{"formula": "PbCd4S3Te2", "sg": "I4/mmm", "xc": "DFT (PBEsol)", "computed VBM–CBM gap [eV]": 0.0}
{"formula": "InHg₂RbTe₄", "sg": "I222, orthorhombic", "xc": "GW (G₀W₀@PBEsol)", "computed VBM–CBM gap [eV]": 2.1}
{"formula": "AlNa₂H₅", "sg": "P4/mmm, tetragonal", "case": "under biaxial strain of +3.6% in the (110) plane, other dimensions fixed", "xc": "AM05", "computed VBM–CBM gap [eV]": 1.7}
{"formula": "Ge₂SiN₄", "sg": "I-42d, tetragonal", "case": "+2% [001] uniaxial strain, lateral dimensions fixed", "xc": "DFT (r2SCAN)", "computed VBM–CBM gap [eV]": 2.9}
{"formula": "W₃Ti₅CN₃", "sg": "Imm2, orthorhombic", "case": "under 8 GPa", "xc": "DFT (PBEsol)", "computed VBM–CBM gap [eV]": 0.0}
{"formula": "PtCu6", "sg": "R-3", "case": "on the lattice of NiCu6", "xc": "DFT (PBEsol)", "computed VBM–CBM gap [eV]": 0.0}
{"formula": "Pt₉Pd₂Mn", "sg": "P4/mmm, tetragonal", "case": "constrained to the MnCo₂Pt₉ lattice", "xc": "hybrid DFT (HSE06)", "computed VBM–CBM gap [eV]": 0.0}
{"formula": "Al₃Ni₂Ru", "sg": "P-3m1, trigonal", "case": "(11-20) in-plane biaxial strain of -0.75%", "xc": "hybrid DFT (HSE06)", "computed VBM–CBM gap [eV]": 0.0}